At the r2SCAN+U level, ZnCoO$_3$ in No. 2 shows a 44 component of the elastic stiffness tensor in Voigt notation of 44.5 GPa, a 55 component of the elastic stiffness tensor in Voigt notation of 35.2 GPa, a 66 component of the elastic stiffness tensor in Voigt notation of 104 GPa, a 14 component of the elastic stiffness tensor in Voigt notation of -25.6 GPa, a 15 component of the elastic stiffness tensor in Voigt notation of -3.7 GPa and a 16 component of the elastic stiffness tensor in Voigt notation of -8.2 GPa.